B2 CoFe (Pm$\bar{3}$m, cubic), Sb replacing Fe (Sb$_\text{Fe}$), 1 in 16 / DFT-r2SCAN / energy of substitution 1.2 eV